Crystal	Space group	Functional	Result
HfZr3Se6 (010) surface	C2/m	r2SCAN	surface energy per unit area 0.53 J/m^2
BaInPb	Pnma	r2SCAN	E_f -0.63 eV per atom